formula, space group, method, ΔHf [eV/atom]
tetragonal Nb₅VW₂, #139, r²SCAN, 0.01